Simulation summary

CdI2-type HfSe2, -1% uniaxial strain along [0001]
functional: SCAN+rVV10
energy relative to the unstrained cell: 0.409 meV/atom
uniaxial stress, positive in tension: -0.399 GPa

Ca2Pd3In [R-3m, #166]
functional: DFT (PBEsol)
bulk modulus: 92 GPa

Al6N2P2SbAs [P1, #1]
functional: vdW-DF-cx
density of states within about 0.4 eV of the Fermi level: 0.077 states/eV per atom

RbKPdBr4 [Pmmm, #47], at 6 GPa
functional: PBEsol+DMFT
largest lasting moment of a d shell in the paramagnet: 0.015 μB
largest instantaneous moment of a d shell: 0.792 μB